Simulation summary

Formula; Space group; Case; Functional; Remark; Result
titanium tantalum niobium carbide (TiTa₃Nb₂C₃); P3m1; neutral niobium-on-tantalum antisite defect (site 3 of 3), 36-atom supercell, elemental reference states; PBEsol; -; ΔE_f 0.11 eV
tantalum niobium tin oxide (TaNbSnO₆); Cm; -; r2SCAN+rVV10; doubtful: it includes the strain energy of another functional's geometry; ΔE_mix vs. C2/m Ta₂SnO₆ and C2/m Nb₂SnO₆ -3.635 meV/atom
intermetallic CaMg₆Gd; P6̄m2; -; PET-OMat-S (machine-learned potential); -; volume per atom 26.2 Å^3/atom
V₃SiC; Cmcm; -; vdW-DF2; doubtful: it includes the strain energy of another functional's geometry; E_form -0.40 eV per atom
Na3AuO2; P42/mnm; (100) surface, 14.5 Å film; HSE06; -; calculated lowest direct bandgap 2.613 eV
alpha-tellurium(IV) oxide (100) surface; P4₁2₁2; 12.1 Å thick film; LDA; -; IP 6.01 eV
intermetallic HfPd₈Al₂ (001) surface; Immm; 12.2 Å thick film; MS-B86bl; -; vacuum work function 4.57 eV
Ti6Ni2N; C2/m; -; PET-OMat-S (machine-learned potential); -; "modulus of rigidity (Hill average) 50.96 GPa; VRH Young's modulus 136.5 GPa; ν_H 0.339; isotropic aggregate V_P 6.187 km/s; speed of sound (shear waves, polycrystal) 3.053 km/s; Θ_D (elastic) 422.1 K"